Calculations on SiClOC(CH<sub>3</sub>)(CHC(CH<sub>3</sub>)(O))_ad → acac_ad + SiCl_ad on RhSi(011) (MnP prototype, Si termination, b < a < c) (acac: acetylacetonate) with optB88-vdW//rev-vdW-DF2 (remark: the same calculation in rev-vdW-DF2 missed its lab check) yield an activation barrier from the adsorbed reactant of 1.34 eV. With harmonic transition-state theory on r2SCAN+rVV10//rev-vdW-DF2, we obtain for the reaction cyclo[C(CH2CH3)(O)CHCHCHCH]* + O* → cyclo[C(CH2CH3)(O)CHCCHCH]* + OH* on Rh(211) (remark: the same calculation in rev-vdW-DF2 missed its lab check on barriers; the slab's lower magnetic state isn't used) a log10 of the backward rate constant in s⁻¹ (300 °C, per site at unit coverages) of 5.2. With ωB97M-V/C-PCM//B3LYP-D4, we obtain for Ge–Si oxidation by HO<sub>2</sub>⁻(aq) in SiGe modeled as the GeH<sub>2</sub>(SiH<sub>3</sub>)-SiH<sub>3</sub> cluster (1 further explicit water, etchant at 1 mol/L, an alternative to the lowest path found, multistep oxidation) (remark: this method missed its lab check; rough, as a constrained structure stands in for a saddle; with so few waters the separated reactants lie too high, so the etchant seems too reactive; ωB97M-V's barriers for Ge and SiGe are far above those from measured etch rates) a Gibbs energy barrier at 25 °C (largest rise from the reactants or any minimum reached first) of 36.0 kJ/mol. With ωB97M-V//ωB97X-D3(BJ), we obtain for the gas-phase dissociative electron attachment e⁻ + Zn(iPr)2 → Zn(iPr)⁻ + iPr (remark: not checked against measurements) a thermochemical threshold energy at 0 K of 1.72 eV. Calculations on BaMg<sub>2</sub>Pb<sub>2</sub> (space group #129) (r²SCAN geometry) with r2SCAN meta-GGA yield a ballistic conductance per area (across the (001) plane) of 0.0384 ×10¹⁵ S/m², a ballistic conductance per area (across the (100) plane) of 0.328 ×10¹⁵ S/m², a ballistic conductance per area (across the (110) plane) of 0.285 ×10¹⁵ S/m², a ballistic conductance per area (across the (101) plane) of 0.305 ×10¹⁵ S/m² and a ballistic conductance per area (across the (111) plane) of 0.275 ×10¹⁵ S/m². Calculations on Si-terminated HfSi(210) (lattice constants b < c < a) with adsorbed HfBr<sub>3</sub> with detailed balance with unit sticking on rev-vdW-DF2 (remark: this method missed its lab check on binding energies) yield a log10 of the desorption rate constant in s⁻¹ (200 °C) of -24.0, a log10 of the desorption rate constant in s⁻¹ (300 °C) of -16.8 and a log10 of the desorption rate constant in s⁻¹ (400 °C) of -11.7. Calculations on the prismatic edge ⟨a⟩ dislocation in Hf (hafnium) (space group #194) (1/3⟨11-20⟩ dislocation on (1-100), line parallel to [0001], dipole separation 24 Å under periodic boundary conditions) with r2SCAN on PBEsol geometries (remark: not checked against measurements) yield a line energy (core and elastic parts) of 0.975 eV/Å. Calculations on an O atom (neighbours Ga at 1.81 Å (which has 4 O), Zn at 1.91 Å (4 O), Zn at 1.93 Å (4 O); 3.76 Å from the defect) at an O vacancy (charge 0; the missing O was bonded to 2 Ga and 1 Zn; nearest metals Ga at 1.6 Å, Ga at 1.6 Å, Zn at 2.9 Å, Zn at 3.4 Å and Zn at 3.4 Å) in amorphous Ga-Zn oxide (Ga:Zn = 1:2) with r2SCAN meta-GGA (remark: such values missed their lab check; a learned potential made the glass; includes a lasting rearrangement of the glass) yield a quadrupole coupling C_Q of ¹⁷O of 5.68 MHz and a field-gradient asymmetry η of 0.18. With HSE06 on r2SCAN geometries, we obtain for an In atom (neighbours O at 2.17, 2.19, 2.21, 2.29, 2.29 and 2.34 Å; nearest metal Ga at 3.18 Å; 2.3 Å from the defect) at an O vacancy holding one H (charge 0; as H on metal; the missing O was bonded to 1 In, 2 Ga and 1 Zn; nearest metals Ga at 1.8 Å, Zn at 2.1 Å, In at 2.3 Å, Ga at 2.5 Å and Ga at 3.5 Å) in a-In–Ga–Zn–O with cation ratio In:Ga:Zn = 1:4:1 (remark: a learned potential made the glass; it may ionize in a larger cell; this form is never the stable one in HSE06) a net s spin on the atom (in its PAW sphere) of 0.008 electrons, a net p spin on the atom (in its PAW sphere) of 0.002 electrons and a net d spin on the atom (in its PAW sphere) of 0.000 electrons. Calculations on Cu<sub>2</sub>Al<sub>3</sub> (space group #164) (ideal stoichiometry) with r2SCAN + transition-state theory with r2SCAN vibrations (remark: this method missed its lab check on diffusion in compounds; a lower path may exist) yield a Arrhenius activation energy at 300 °C of the net-transport (not tracer) diffusivity of whole formula units (in the basal plane) of 1.52 eV, a log10 of the net-transport (not tracer) diffusivity of whole formula units in cm²/s at 100 °C (in the basal plane) of -21.3, a log10 of the net-transport (not tracer) diffusivity of whole formula units in cm²/s at 300 °C (in the basal plane) of -14.2, a log10 of the net-transport (not tracer) diffusivity of whole formula units in cm²/s at 400 °C (in the basal plane) of -12.2, a prefactor of the net-transport (not tracer) diffusivity of whole formula units (in the basal plane) of 0.1 cm²/s and an activation volume of the net-transport (not tracer) diffusivity of whole formula units (in the basal plane) of 1.00 atomic volumes. Calculations on the aqueous cleavage of the Ga-Sb bond of Ga(OH)2(H2O)-SbH2 (a cluster model of GaSb) by HBr (3 further explicit waters, etchant at 1 mol/L, its parts already together, direct path with no adduct) with LC-ωPBE-D3(BJ)/SMD//B3LYP-D4 (remark: this method missed its lab check; a lower path may exist; the metal has fewer neighbors than in many solids, so may react far more easily than its film; the metal may hold too few waters; ωB97M-V's barriers on metals are below measured ones) yield a Gibbs energy barrier at 25 °C (largest rise from the reactants or any minimum reached first) of 77.1 kJ/mol and a log10 of the Eyring rate per bond in s⁻¹ (25 °C, 1 mol/L of preassociated etchant) of -0.7. Calculations on an O atom (bonded to 3 In; 2.67 Å from the defect) at interstitial H (charge -1; as H on metal; nearest metals In at 1.8 Å, In at 2.2 Å, In at 2.8 Å, In at 3.4 Å and In at 3.5 Å) in am-In<sub>2</sub>O<sub>3</sub> with LAK on r2SCAN geometries (remark: such values missed their lab check; a learned potential made the glass; usually not the lowest form at this charge) yield a quadrupole coupling C_Q of ¹⁷O of 4.86 MHz.